Relaxed structures from a DFT study of Sc on Al's site at the intrinsic stacking fault on (111) in AlN (F-43m)

They can include metastable forms, forms that only their symmetry keeps from distorting, and reference structures, such as a clean host or a free molecule. Many lattices were held, and may come from another functional. Learned potentials proposed many of the starting structures, and made any amorphous part.

A periodic cell with the fault and a point defect at one site (131 Al, 132 N and 1 Sc atoms), relaxed in r2SCAN:
264
Lattice="9.2651 -5.3492 0 0 10.6984 0 0 0 27.6933" pbc="T T T"
Al 7.719 -2.675 0.014
Al 0 0 0.012
Al 3.087 0 0.013
Al 6.175 0 0.012
Al 9.264 0 0.014
Al 1.543 2.674 0.013
Al 4.631 2.674 0.013
Al 7.72 2.674 0.014
Al 3.087 5.348 0.012
Al 6.176 5.349 0.014
Al 1.543 8.023 0.014
Al 4.632 8.023 0.014
N 7.719 -2.674 1.907
N 0 0.001 1.904
N 3.087 0 1.905
N 6.174 0.001 1.904
N 9.263 0 1.907
N 1.543 2.674 1.905
N 4.631 2.674 1.905
N 7.72 2.675 1.907
N 3.087 5.347 1.904
N 6.176 5.35 1.907
N 1.543 8.023 1.907
N 4.631 8.023 1.907
Al 6.176 -3.566 2.536
Al 1.543 -0.892 2.531
Al 4.631 -0.891 2.531
Al 7.717 -0.89 2.531
Al -0.001 1.783 2.531
Al 3.087 1.783 2.531
Al 6.175 1.783 2.531
Al 9.264 1.783 2.536
Al 1.543 4.457 2.531
Al 4.631 4.457 2.531
Al 7.722 4.459 2.531
Al 3.087 7.129 2.531
N 6.176 -3.566 4.43
N 1.545 -0.892 4.424
N 4.63 -0.892 4.424
N 7.713 -0.887 4.422
N 0 1.784 4.424
N 3.087 1.783 4.424
N 6.175 1.784 4.424
N 1.543 4.456 4.424
N 4.633 4.456 4.424
N 7.727 4.462 4.422
N -0.001 7.132 4.43
N 3.088 7.124 4.422
Al 9.256 -1.779 5.042
Al 6.184 3.571 5.042
Al 3.088 8.906 5.042
Al 7.723 -4.456 5.055
Al 6.173 -1.782 5.055
Al 1.544 0.892 5.05
Al 4.631 0.892 5.05
Al 7.717 0.894 5.055
Al 3.088 3.565 5.05
Al 1.543 6.237 5.055
Al 4.632 6.237 5.055
Al 0.003 8.917 5.055
N 7.727 -4.452 6.949
N 6.168 -1.78 6.949
N 9.244 -1.771 6.926
N 1.547 0.894 6.946
N 4.629 0.894 6.946
N 7.714 0.897 6.95
N 3.088 3.562 6.946
N 6.197 3.578 6.926
N 1.542 6.232 6.949
N 4.634 6.232 6.949
N 0.008 8.918 6.949
N 3.088 8.891 6.926
Al 3.088 -0.03 7.548
Al 1.518 2.69 7.548
Al 4.658 2.69 7.548
Al 7.713 -2.668 7.574
Al 0.005 0.003 7.577
Al 6.171 0.003 7.577
Al 9.255 0.003 7.574
Al 7.728 2.681 7.574
Al 3.088 5.343 7.577
Al 6.186 5.352 7.574
Al 1.546 8.014 7.574
Al 4.63 8.014 7.574
N 3.089 -0.142 9.421
N 1.421 2.745 9.421
N 4.756 2.745 9.421
N 7.695 -2.665 9.47
N 0.006 0.003 9.475
N 6.171 0.003 9.475
N 9.244 0.017 9.47
N 7.747 2.685 9.47
N 3.089 5.342 9.475
N 6.199 5.366 9.47
N 1.54 7.996 9.47
N 4.637 7.996 9.47
Al 6.177 -3.566 10.103
Al 9.227 -3.558 10.096
Al 4.645 -0.929 10.096
Al 7.715 -0.888 10.102
Sc 3.089 1.783 10.108
Al 6.216 1.791 10.096
Al 1.518 4.487 10.096
Al 4.659 4.487 10.096
Al 7.727 4.461 10.102
Al 0 7.132 10.103
Al 3.088 7.125 10.102
Al 1.532 9.769 10.096
N 6.178 -3.566 11.999
N 1.542 -0.891 11.997
N 4.636 -0.891 11.997
N 7.723 -0.893 11.998
N 0 1.78 11.997
N 6.178 1.781 11.997
N 1.547 4.459 11.997
N 4.632 4.459 11.997
N 7.72 4.456 11.998
N 0.001 7.132 11.999
N 3.089 7.134 11.998
N 3.089 1.783 12.162
Al 3.089 -1.781 12.627
Al 6.18 -1.785 12.628
Al 7.724 0.89 12.628
Al 0.003 3.565 12.627
Al 6.176 3.565 12.627
Al 9.263 3.564 12.628
Al 1.545 6.243 12.628
Al 4.633 6.244 12.628
Al 7.719 6.239 12.628
Al 1.528 0.881 12.665
Al 4.651 0.881 12.665
Al 3.089 3.586 12.665
N 3.09 -1.782 14.512
N 6.179 -1.785 14.511
N 1.531 0.883 14.54
N 4.649 0.883 14.54
N 7.724 0.891 14.511
N 0.003 3.565 14.512
N 3.09 3.583 14.54
N 6.177 3.565 14.512
N 1.545 6.242 14.511
N 4.634 6.242 14.511
N 7.72 6.24 14.511
N 0 8.913 14.511
Al 6.178 -3.567 15.13
Al 9.26 -3.566 15.139
Al 4.636 -0.898 15.139
Al 7.722 -0.892 15.129
Al 3.09 1.783 15.122
Al 6.185 1.784 15.14
Al 1.541 4.463 15.139
Al 4.638 4.463 15.139
Al 7.722 4.457 15.129
Al 0.001 7.132 15.13
Al 3.09 7.132 15.129
Al 1.543 9.8 15.139
N 6.178 -3.567 17.013
N 9.263 -3.565 17.02
N 4.634 -0.896 17.02
N 7.721 -0.892 17.013
N 3.09 1.783 17.012
N 6.182 1.785 17.02
N 1.542 4.459 17.02
N 4.637 4.459 17.02
N 7.723 4.458 17.013
N 0.001 7.132 17.013
N 3.09 7.131 17.013
N 1.545 9.802 17.02
Al 7.721 -4.458 17.633
Al 6.179 -1.784 17.633
Al 1.546 0.891 17.629
Al 4.633 0.891 17.629
Al 7.723 0.891 17.633
Al -0.001 3.567 17.635
Al 3.09 3.565 17.629
Al 6.18 3.567 17.635
Al 1.545 6.241 17.633
Al 4.634 6.242 17.633
Al 0 8.914 17.633
Al 3.09 8.913 17.635
N 7.721 -4.459 19.525
N 3.089 -1.784 19.527
N 6.179 -1.784 19.525
N 1.545 0.891 19.523
N 4.634 0.891 19.523
N 7.723 0.891 19.525
N 0 3.566 19.527
N 3.089 3.566 19.523
N 6.178 3.566 19.527
N 1.545 6.241 19.525
N 4.634 6.241 19.525
N 0 8.914 19.525
Al 3.089 0 20.15
Al 1.546 2.674 20.15
Al 4.633 2.674 20.15
Al 4.634 -2.675 20.152
Al 7.722 -2.676 20.152
Al 0.001 0 20.15
Al 6.178 0 20.15
Al 7.722 2.674 20.152
Al 0.001 5.349 20.152
Al 3.089 5.349 20.15
Al 6.177 5.349 20.152
Al 1.545 8.024 20.152
N 4.633 -2.675 22.045
N 7.721 -2.675 22.045
N 0 0 22.044
N 3.089 0 22.043
N 6.177 0 22.044
N 1.545 2.674 22.043
N 4.633 2.674 22.043
N 7.721 2.674 22.045
N 0.001 5.349 22.045
N 3.089 5.349 22.044
N 6.177 5.349 22.045
N 1.544 8.023 22.045
Al 6.177 -3.567 22.671
Al 1.545 -0.892 22.67
Al 4.633 -0.892 22.67
Al 7.721 -0.892 22.671
Al 0.001 1.783 22.67
Al 3.089 1.783 22.67
Al 6.177 1.783 22.67
Al 1.545 4.457 22.67
Al 4.633 4.457 22.67
Al 7.721 4.457 22.671
Al 0 7.132 22.671
Al 3.089 7.132 22.671
N 6.176 -3.566 24.564
N 1.544 -0.892 24.563
N 4.632 -0.892 24.563
N 7.721 -0.892 24.564
N 0 1.783 24.563
N 3.088 1.783 24.562
N 6.176 1.783 24.563
N 1.544 4.457 24.563
N 4.632 4.457 24.563
N 7.721 4.457 24.564
N 0 7.132 24.564
N 3.088 7.132 24.564
Al 7.721 -4.458 25.189
Al 3.088 -1.784 25.189
Al 6.176 -1.783 25.189
Al 1.544 0.891 25.189
Al 4.632 0.891 25.188
Al 7.721 0.891 25.189
Al 0 3.566 25.189
Al 3.088 3.566 25.188
Al 6.177 3.566 25.189
Al 1.544 6.24 25.189
Al 4.632 6.24 25.189
Al 0 8.915 25.189
N 7.72 -4.458 27.082
N 6.175 -1.783 27.082
N 9.264 -1.783 27.082
N 1.543 0.891 27.081
N 4.631 0.891 27.08
N 7.72 0.891 27.082
N 3.087 3.565 27.08
N 6.176 3.566 27.082
N 1.543 6.24 27.082
N 4.632 6.24 27.082
N -0.001 8.915 27.082
N 3.087 8.915 27.082

A periodic cell with the fault and a point defect at one site (131 Al, 132 N and 1 Sc atoms), relaxed in r2SCAN:
264
Lattice="9.2651 -5.3492 0 0 10.6984 0 0 0 27.6933" pbc="T T T"
Al 7.714 -2.668 0.01
Al 0.006 0.003 0.013
Al 6.172 0.003 0.013
Al 9.256 0.003 0.01
Al 7.729 2.681 0.01
Al 3.089 5.343 0.013
Al 6.187 5.352 0.01
Al 1.547 8.013 0.01
Al 4.631 8.014 0.01
N 7.696 -2.665 1.907
N 3.089 -0.143 1.856
N 0.007 0.003 1.911
N 6.171 0.003 1.911
N 9.244 0.017 1.907
N 1.421 2.746 1.857
N 4.757 2.746 1.856
N 7.747 2.684 1.906
N 3.089 5.342 1.911
N 6.199 5.367 1.906
N 1.54 7.996 1.907
N 4.637 7.996 1.906
Al 6.177 -3.566 2.541
Al 9.227 -3.558 2.533
Al 4.645 -0.929 2.533
Al 7.715 -0.888 2.538
Sc 3.089 1.783 2.539
Al 6.216 1.791 2.533
Al 1.519 4.487 2.533
Al 4.659 4.487 2.533
Al 7.728 4.461 2.538
Al 0 7.132 2.54
Al 3.089 7.125 2.538
Al 1.532 9.769 2.533
N 6.177 -3.566 4.437
N 1.541 -0.891 4.435
N 4.636 -0.891 4.435
N 7.724 -0.893 4.434
N 0 1.78 4.434
N 6.178 1.78 4.435
N 1.547 4.46 4.435
N 4.631 4.46 4.435
N 7.719 4.456 4.434
N 0 7.132 4.437
N 3.089 7.135 4.434
N 3.089 1.783 4.592
Al 3.089 -1.78 5.062
Al 6.181 -1.784 5.065
Al 1.529 0.883 5.104
Al 4.648 0.883 5.104
Al 7.724 0.889 5.065
Al 0.003 3.565 5.062
Al 3.089 3.584 5.104
Al 6.175 3.565 5.062
Al 9.262 3.565 5.065
Al 1.546 6.244 5.065
Al 4.632 6.244 5.065
Al 7.719 6.238 5.065
N 3.089 -1.779 6.957
N 6.181 -1.784 6.959
N 1.532 0.884 6.991
N 4.646 0.884 6.99
N 7.724 0.889 6.959
N 0.003 3.564 6.958
N 3.089 3.581 6.991
N 6.174 3.564 6.957
N 9.262 3.566 6.959
N 1.546 6.244 6.959
N 4.632 6.244 6.959
N 7.719 6.238 6.959
Al 4.634 -2.671 7.585
Al 7.724 -2.677 7.585
Al 3.089 0 7.598
Al 6.186 -0.005 7.6
Al 1.544 2.675 7.598
Al 4.633 2.675 7.598
Al 7.719 2.672 7.585
Al 0.004 5.348 7.585
Al 6.173 5.348 7.585
Al 9.256 5.344 7.6
Al 3.089 5.36 7.6
Al 1.544 8.027 7.585
N 4.633 -2.672 9.48
N 7.723 -2.676 9.479
N 3.088 -0.001 9.49
N 6.182 -0.003 9.49
N 1.543 2.675 9.49
N 4.633 2.675 9.49
N 7.719 2.673 9.48
N 0.002 5.349 9.48
N 6.175 5.349 9.48
N 9.26 5.346 9.49
N 3.088 5.355 9.49
N 1.544 8.026 9.479
Al 6.177 -3.566 10.106
Al 1.543 -0.891 10.112
Al 4.634 -0.891 10.112
Al 7.725 -0.894 10.111
Al -0.001 1.782 10.112
Al 3.088 1.783 10.114
Al 6.177 1.782 10.112
Al 1.545 4.459 10.112
Al 4.632 4.459 10.112
Al 7.716 4.455 10.111
Al 0 7.132 10.106
Al 3.088 7.137 10.111
N 6.177 -3.566 11.999
N 1.543 -0.892 12.004
N 4.633 -0.892 12.004
N 7.723 -0.893 12.003
N -0.001 1.782 12.004
N 3.088 1.783 12.006
N 6.177 1.782 12.004
N 1.544 4.458 12.004
N 4.632 4.458 12.004
N 7.719 4.456 12.003
N 0 7.132 11.999
N 3.088 7.135 12.003
Al 3.088 -1.782 12.629
Al 6.178 -1.784 12.628
Al 1.544 0.891 12.629
Al 4.633 0.891 12.629
Al 7.722 0.891 12.628
Al 0.001 3.565 12.629
Al 3.088 3.566 12.629
Al 6.175 3.565 12.629
Al 9.264 3.565 12.628
Al 1.544 6.242 12.628
Al 4.632 6.242 12.628
Al 7.72 6.24 12.628
N 7.72 -4.458 14.51
N 3.088 -1.783 14.511
N 6.177 -1.784 14.51
N 1.544 0.891 14.511
N 4.633 0.891 14.511
N 7.721 0.891 14.51
N 0 3.566 14.511
N 3.088 3.566 14.511
N 6.176 3.566 14.511
N 1.544 6.241 14.51
N 4.632 6.241 14.51
N -0.001 8.915 14.51
Al 6.176 -3.566 15.126
Al 1.544 -0.892 15.127
Al 4.633 -0.892 15.127
Al 7.721 -0.892 15.126
Al -0.001 1.782 15.127
Al 3.088 1.783 15.126
Al 6.177 1.783 15.127
Al 1.544 4.458 15.127
Al 4.632 4.458 15.127
Al 7.72 4.457 15.126
Al 0 7.132 15.126
Al 3.088 7.132 15.126
N 6.177 -3.566 17.009
N 1.544 -0.892 17.009
N 4.632 -0.892 17.009
N 7.721 -0.892 17.009
N 0 1.783 17.009
N 3.088 1.783 17.009
N 6.177 1.783 17.009
N 1.544 4.457 17.009
N 4.633 4.458 17.009
N 7.721 4.457 17.009
N 0 7.132 17.009
N 3.088 7.132 17.009
Al 7.721 -4.458 17.625
Al 3.088 -1.784 17.625
Al 6.177 -1.783 17.625
Al 1.544 0.891 17.624
Al 4.632 0.891 17.624
Al 7.721 0.891 17.625
Al 0 3.566 17.625
Al 3.088 3.566 17.624
Al 6.177 3.566 17.625
Al 1.544 6.24 17.625
Al 4.633 6.24 17.625
Al 0 8.915 17.625
N 7.721 -4.458 19.517
N 3.088 -1.784 19.517
N 6.177 -1.784 19.517
N 1.545 0.891 19.516
N 4.632 0.891 19.516
N 7.721 0.891 19.517
N 0 3.566 19.517
N 3.088 3.565 19.516
N 6.177 3.566 19.517
N 1.544 6.24 19.517
N 4.633 6.24 19.517
N 0 8.915 19.517
Al 4.633 -2.675 20.143
Al 7.721 -2.675 20.143
Al 0.001 0 20.141
Al 3.088 -0.001 20.142
Al 6.176 0 20.141
Al 1.544 2.674 20.142
Al 4.633 2.674 20.142
Al 7.721 2.674 20.143
Al 0 5.349 20.143
Al 3.089 5.348 20.141
Al 6.177 5.349 20.143
Al 1.544 8.023 20.143
N 7.72 -2.675 22.036
N 0.002 0 22.032
N 3.089 -0.001 22.034
N 6.175 0 22.033
N 1.544 2.674 22.034
N 4.633 2.674 22.034
N 7.722 2.674 22.036
N 0 5.349 22.036
N 3.089 5.347 22.033
N 6.178 5.349 22.036
N 1.544 8.022 22.036
N 4.633 8.022 22.036
Al 6.177 -3.567 22.665
Al 1.545 -0.892 22.66
Al 4.633 -0.892 22.66
Al 7.718 -0.891 22.659
Al 0 1.782 22.66
Al 3.089 1.782 22.659
Al 6.177 1.783 22.66
Al 1.544 4.457 22.66
Al 4.633 4.457 22.66
Al 7.724 4.459 22.659
Al 0 7.132 22.665
Al 3.089 7.128 22.659
N 6.177 -3.567 24.559
N 1.546 -0.892 24.552
N 4.631 -0.892 24.552
N 7.714 -0.888 24.551
N 0.001 1.784 24.552
N 3.089 1.782 24.552
N 6.176 1.784 24.552
N 1.544 4.455 24.552
N 4.634 4.455 24.553
N 7.729 4.461 24.55
N 0 7.132 24.559
N 3.089 7.123 24.551
Al 7.724 -4.456 25.184
Al 6.174 -1.782 25.184
Al 9.257 -1.779 25.17
Al 1.545 0.891 25.178
Al 4.632 0.891 25.179
Al 7.718 0.893 25.184
Al 3.089 3.565 25.179
Al 6.185 3.57 25.17
Al 1.544 6.236 25.184
Al 4.633 6.236 25.184
Al 0.004 8.916 25.184
Al 3.089 8.905 25.17
N 7.728 -4.452 27.078
N 6.169 -1.781 27.078
N 9.244 -1.771 27.055
N 1.548 0.893 27.075
N 4.629 0.893 27.075
N 7.715 0.897 27.078
N 3.089 3.561 27.075
N 6.198 3.578 27.055
N 1.543 6.231 27.078
N 4.635 6.231 27.078
N 0.009 8.918 27.078
N 3.089 8.89 27.055
Al 3.089 -0.031 27.676
Al 1.518 2.689 27.676
Al 4.66 2.69 27.676

A periodic cell with the fault and a point defect at one site (131 Al, 132 N and 1 Sc atoms), relaxed in r2SCAN:
264
Lattice="9.2651 -5.3492 0 0 10.6984 0 0 0 27.6933" pbc="T T T"
Al 4.626 -2.67 0.016
Al 7.695 -2.645 0.011
Sc 0.001 0 0.016
Al 3.127 0.009 0.011
Al 6.177 0 0.019
Al 7.709 2.637 0.01
Al 1.571 2.704 0.01
Al 4.64 2.679 0.016
Al 0 5.341 0.016
Al 3.089 5.349 0.019
Al 6.139 5.358 0.01
Al 1.556 7.986 0.01
N 4.635 -2.675 1.912
N 7.723 -2.672 1.912
N 3.09 -0.003 1.912
N 6.177 0 1.915
N 1.543 2.677 1.911
N 4.631 2.674 1.912
N 7.718 2.675 1.912
N 3.089 5.349 1.915
N 6.176 5.347 1.912
N 0 5.352 1.912
N 1.548 8.024 1.912
N 0 0 2.068
Al 6.179 -3.567 2.54
Al 4.635 -0.894 2.543
Al 7.722 -0.888 2.543
Al 3.087 1.782 2.54
Al 6.174 1.782 2.543
Al 1.544 4.461 2.543
Al 4.63 4.456 2.543
Al 0 7.135 2.54
Al 3.092 7.131 2.543
Al 1.56 -0.9 2.579
Al 0 1.801 2.579
Al 7.706 4.449 2.579
N 6.18 -3.567 4.436
N 4.636 -0.894 4.438
N 7.722 -0.888 4.438
N 3.086 1.782 4.436
N 6.173 1.782 4.438
N 1.544 4.462 4.438
N 4.63 4.455 4.438
N 0 7.136 4.435
N 3.092 7.131 4.438
N 1.557 -0.899 4.466
N 0 1.798 4.466
N 7.709 4.451 4.466
Al 7.722 -4.458 5.074
Al 3.098 -1.788 5.077
Al 6.181 -1.784 5.064
Al 1.544 0.892 5.074
Al 4.63 0.889 5.064
Al 7.72 0.895 5.064
Al 0 3.577 5.077
Al 3.085 3.565 5.064
Al 6.168 3.561 5.077
Al 1.545 6.244 5.064
Al 4.636 6.239 5.064
Al 0 8.916 5.074
N 7.721 -4.457 6.966
N 3.094 -1.786 6.967
N 6.179 -1.784 6.958
N 1.545 0.892 6.966
N 4.631 0.89 6.958
N 7.721 0.894 6.958
N 0.001 3.572 6.967
N 3.087 3.566 6.958
N 6.172 3.563 6.967
N 1.545 6.243 6.958
N 4.635 6.239 6.958
N 0 8.915 6.966
Al 4.637 -2.677 7.588
Al 7.723 -2.673 7.589
Al 0.001 0 7.591
Al 3.089 -0.001 7.589
Al 6.177 0 7.584
Al 1.544 2.676 7.589
Al 4.629 2.672 7.589
Al 7.72 2.675 7.589
Al 3.089 5.349 7.584
Al 6.177 5.348 7.589
Al 0.001 5.354 7.589
Al 1.546 8.024 7.589
N 4.635 -2.676 9.481
N 7.722 -2.674 9.482
N 0.001 0 9.484
N 3.089 0 9.482
N 6.177 0 9.478
N 1.545 2.675 9.482
N 4.631 2.674 9.481
N 7.721 2.675 9.482
N 3.089 5.349 9.478
N 6.177 5.349 9.482
N 0.001 5.352 9.481
N 1.546 8.024 9.482
Al 6.179 -3.567 10.109
Al 1.545 -0.892 10.109
Al 4.634 -0.892 10.107
Al 7.722 -0.89 10.107
Al 0.001 1.784 10.109
Al 3.088 1.783 10.109
Al 6.176 1.783 10.107
Al 1.545 4.459 10.107
Al 4.632 4.457 10.107
Al 7.721 4.458 10.109
Al 0.001 7.134 10.109
Al 3.09 7.132 10.107
N 6.178 -3.566 12.001
N 1.545 -0.892 12.001
N 4.634 -0.892 12
N 7.722 -0.891 12
N 0.001 1.783 12.001
N 3.089 1.783 12.001
N 6.177 1.783 12
N 1.545 4.458 12
N 4.633 4.458 12
N 7.721 4.458 12.001
N 0.001 7.133 12.001
N 3.09 7.132 12
Al 7.722 -4.458 12.627
Al 3.09 -1.783 12.626
Al 6.178 -1.783 12.626
Al 1.545 0.892 12.627
Al 4.633 0.891 12.626
Al 7.722 0.892 12.626
Al 0.001 3.567 12.626
Al 3.089 3.566 12.626
Al 6.177 3.566 12.626
Al 1.545 6.241 12.626
Al 4.634 6.241 12.626
Al 0.001 8.916 12.627
N 7.722 -4.458 14.509
N 3.089 -1.783 14.509
N 6.178 -1.783 14.509
N 1.545 0.892 14.509
N 4.633 0.892 14.508
N 7.722 0.892 14.509
N 0.001 3.567 14.509
N 3.089 3.566 14.509
N 6.177 3.566 14.509
N 1.545 6.241 14.509
N 4.633 6.241 14.509
N 0.001 8.915 14.509
Al 6.177 -3.566 15.125
Al 1.545 -0.892 15.124
Al 4.633 -0.891 15.125
Al 7.722 -0.891 15.125
Al 0.001 1.783 15.124
Al 3.089 1.783 15.125
Al 6.177 1.783 15.125
Al 1.545 4.458 15.125
Al 4.633 4.458 15.125
Al 7.722 4.458 15.124
Al 0.001 7.132 15.125
Al 3.089 7.132 15.125
N 6.177 -3.566 17.008
N 1.545 -0.892 17.007
N 4.633 -0.891 17.007
N 7.721 -0.892 17.008
N 0.001 1.783 17.007
N 3.089 1.783 17.008
N 6.178 1.783 17.007
N 1.545 4.457 17.008
N 4.633 4.458 17.008
N 7.722 4.458 17.007
N 0.001 7.132 17.008
N 3.089 7.132 17.008
Al 7.721 -4.458 17.622
Al 3.089 -1.783 17.622
Al 6.177 -1.783 17.624
Al 1.545 0.891 17.622
Al 4.634 0.892 17.623
Al 7.721 0.891 17.624
Al 0.001 3.565 17.622
Al 3.089 3.566 17.624
Al 6.178 3.566 17.622
Al 1.545 6.24 17.624
Al 4.633 6.241 17.624
Al 0.001 8.915 17.622
N 7.721 -4.458 19.514
N 3.087 -1.782 19.513
N 6.176 -1.783 19.516
N 1.545 0.891 19.514
N 4.634 0.892 19.516
N 7.721 0.89 19.516
N 0.001 3.564 19.513
N 3.09 3.567 19.516
N 6.179 3.567 19.513
N 1.545 6.24 19.516
N 4.632 6.241 19.516
N 0 8.915 19.514
Al 4.63 -2.673 20.139
Al 7.721 -2.675 20.139
Al 0.001 0 20.139
Al 3.089 0 20.139
Al 6.177 0 20.144
Al 1.545 2.674 20.139
Al 4.636 2.676 20.139
Al 7.722 2.674 20.139
Al 0 5.345 20.139
Al 3.089 5.349 20.144
Al 6.177 5.349 20.139
Al 1.544 8.024 20.139
N 4.625 -2.67 22.03
N 7.72 -2.676 22.031
N 0 0 22.031
N 3.088 0.002 22.031
N 6.177 0 22.038
N 1.546 2.673 22.031
N 4.641 2.679 22.03
N 7.723 2.674 22.031
N 0 5.34 22.03
N 3.089 5.349 22.038
N 6.178 5.351 22.031
N 1.543 8.023 22.031
Al 6.169 -3.561 22.648
Al 3.097 1.788 22.648
Al 0 7.122 22.648
Al 1.544 -0.891 22.656
Al 4.63 -0.889 22.663
Al 7.721 -0.896 22.663
Al 0 1.783 22.656
Al 6.181 1.785 22.663
Al 1.545 4.454 22.663
Al 4.636 4.46 22.663
Al 7.722 4.458 22.656
Al 3.085 7.134 22.663
N 6.156 -3.554 24.533
N 3.11 1.796 24.533
N 0 7.108 24.533
N 1.541 -0.889 24.552
N 4.626 -0.885 24.558
N 7.719 -0.901 24.558
N 0 1.779 24.552
N 6.186 1.786 24.557
N 1.546 4.449 24.558
N 4.64 4.464 24.557
N 7.725 4.46 24.552
N 3.08 7.135 24.558
Al 7.695 -4.442 25.152
Al 3.083 -1.78 25.186
Al 6.167 -1.78 25.183
Al 1.571 0.907 25.152
Al 4.641 0.899 25.183
Al 7.723 0.882 25.183
Al 0 3.56 25.186
Al 3.099 3.569 25.183
Al 6.182 3.569 25.186
Al 1.542 6.231 25.183
Al 4.625 6.248 25.183
Al 0 8.885 25.152
N 7.598 -4.386 27.026
N 1.669 0.963 27.026
N 0 8.773 27.026
N 3.082 -1.779 27.083
N 6.155 -1.765 27.079
N 4.659 0.902 27.078
N 7.717 0.864 27.079
N 0 3.559 27.083
N 3.111 3.584 27.079
N 6.184 3.57 27.083
N 1.549 6.213 27.079
N 4.607 6.251 27.078
